Calculated properties

HSE predicts that LiBN2H6 (C2, No. 5) has a formation energy per atom of -0.46 eV per atom.
HSE gives Cd2OS (C222, No. 21) a calculated smallest direct band-gap energy Eg,dir of 1.23 eV, a ρ of 5.57 g/cm3 and an energy relative to competing phases of 56 meV per atom.
HSE gives ordered Na0.8Li0.2F (Immm, No. 71) a calculated E_gap of 8.87 eV.
r²SCAN predicts that CsCa2Nb3O10 (P4/mmm, No. 123) has a net magnetic moment μ of 0.00 μB per atom.
r²SCAN gives Rb4Sn9 (I4mm, No. 107) an atomic volume of 42.1 Å3/atom.
r²SCAN gives Mn2FeSn3 (Cmmm) a formation energy per atom of -0.02 eV per atom.
DFT (r2SCAN) gives ordered K0.5Na0.5NiO2 (C2/m, No. 12) (start: r²SCAN) a band gap of the r2SCAN starting point for G0W0 of 0.63 eV.
HSE predicts that CsLaTiO4 (P4/nmm, No. 129) has a calculated E_gap of 3.43 eV.
r²SCAN predicts that LiRhPdAs (P4/nmm, No. 129) has a formation energy per atom of -0.54 eV per atom.
HSE gives K3Au3Bi2 (I-43m) a calculated E_gap of 0.52 eV.
r²SCAN predicts that LiScTi2O6 (Pmc2_1, No. 26) has an energy relative to competing phases of -7 meV per atom.
r²SCAN predicts that WB3P5 (P63mc) has a shear modulus G of 136.1 GPa and an elastic modulus of 320 GPa.